Simulation summary

In₂MoTi₃ in Cmmm by r2SCAN+SOC → E_f -0.26 eV atom⁻¹